Calculated properties

Task: estimate the r2SCAN+rVV10 result for Y5PbTe4 (No. 87).
Answer: nearest neighbours (Pb–Y) 3.03 Å and nearest neighbours (Y–Te) 3.08 Å

Task: estimate the r2SCAN+rVV10 result for GeS2 (No. 72).
Answer: nearest neighbours (Ge–S) 2.23 Å

Task: estimate the r2SCAN+U result for IrCuSrO5 (No. 15).
Answer: nearest neighbours (Cu–O) 1.87 Å, nearest neighbours (Ir–O) 1.91 Å and nearest neighbours (Sr–O) 2.51 Å

Q: What does r2SCAN+U+rVV10 give for V3OF11 (P-1)?
A: The nearest neighbours (V–O) is 1.60 Å and the nearest neighbours (V–F) is 1.73 Å.